Calculated properties

Compound  System  Method  Remark  Most stable charge state from the valence-band maximum to the conduction-band minimum of bixbyite In2O3 [e]
Sn on In's site near the interface of amorphous Al2O3 on bixbyite In2O3(001)  6.6 Å into the bixbyite In2O3 from interface 1  r2SCAN meta-GGA  one site in one model; shallow levels aren't counted  1